Simulation summary

When Ag7Cu5Ti4 (space group P-43m, No. 215) is calculated with GGA-PBEsol (remark: doubtful: the cell and its end members may not have kept one structure), the energy of mixing from TiCu3 and TiAg3 in the Fm-3m structure is 71.92 meV/atom.